First-principles data

DFT-PBEsol predicts that Sr2SSe in #160 has a calculated minimum vertical band gap of 2.638 eV.